Computed values

adsorption system of SiH3(NiPr2) on hydroxylated HfO2(001) (monoclinic phase), 7.6 bridging OH nm^-2, coverage 0.95 per nm², intact | r2SCAN+rVV10 | shortest bond from adsorbate H to surface Hf: 2.00 Å | shortest bond from adsorbate Si to surface O: 1.72 Å | shortest hydrogen bond (O-H···N, from the surface's H to the acceptor): 1.70 Å | largest change in Si-H bond length on adsorption: 0.256 Å | largest change in Si-N bond length on adsorption: 0.051 Å | largest change in C-N bond length on adsorption: 0.025 Å